Simulation summary

The (010) surface of Y4C7 [P21/c] (ending in Y over Y and C) was studied in r²SCAN, where its Y surface-atom displacement along the outward normal, referenced to the slab center equals -0.18 Å.
The (110) surface plane of B6 Lu2 Ni3 [Cmmm] (2 B termination above Lu) was studied in r²SCAN, where its B surface-atom displacement along the outward normal, referenced to the slab center equals -0.12 Å.